| compound | space group | system | method | remark | total magnetic moment per atom [μB/atom] |
|---|---|---|---|---|---|
| orthorhombic SrCuCo₂F₈(100) surface | Cmmm, no. 65 | 10.2 Å thick film | r2SCAN+rVV10 | - | 0.58 |
| cubic TiMnFeAl(110) surface | F-43m, no. 216 | 4.1 Å thick film | GAM | doubtful | 0.89 |
| rhombohedral Ir₃Co | R-3m, no. 166 | - | r2SCAN meta-GGA | - | 0.51 |
| CoAlGe | P4/nmm | (100) surface, 11.7 Å film | SOGGA | - | 0.03 |
| tetragonal KGdTe₄(100) surface | P4/nbm, no. 125 | 10.1 Å thick film | HSE06 hybrid DFT | - | 1.17 |
| YMnGe | - | slab cut parallel to the (001) plane, ≈14-Å-thick layer with the outermost Y substituted by Ga, indices in the ordered crystal's lattice basis | HSE06 hybrid DFT | - | 1.25 |
| EuHg₃ | - | slab cut parallel to the (0001) plane, thickness ≈ 8 Å, Cd substituted for the outermost Eu | HSE06 hybrid DFT | - | 0.68 |
| CoGaGe | P4/nmm | (100) surface, 3.9 Å film | DFT (PBEsol) | doubtful | 0.00 |
| hexagonal Co₃Ru₃Ge₂Si | P-62m, no. 189 | - | r2SCAN meta-GGA | - | 0.75 |
| tetragonal CrZn₄(110) surface | I4/m, no. 87 | 12.6 Å thick film | HSE06 hybrid DFT | - | 0.78 |
| monoclinic RbSmC₂O₆ | C2/c, no. 15 | - | r2SCAN meta-GGA | - | 0.50 |
| monoclinic Ni₄Au | C2/m, no. 12 | - | DFT (PBEsol) | doubtful: it relaxed to a cell whose proportions differ from the given one's by over 8% | 0.46 |
| Fe₄PtNi | - | slab cut parallel to the (110) plane, ≈8-Å-thick layer with the outermost Fe substituted by Cu, indices in the ordered crystal's lattice basis | r2SCAN meta-GGA | - | 1.16 |
| K3CrH6 | Fm-3m | (110) surface, 8.9 Å film | HSE12s | - | 0.30 |
| GdCuO2 | - | (11-20) film, about 7 Å thick (on the ordered crystal's own axes), with Co for the outermost Gd | DFT (PBEsol) | - | 1.38 |
| cubic FeRh₂In(110) surface | Fm-3m, no. 225 | 6.5 Å thick film | HSE12s | - | 1.19 |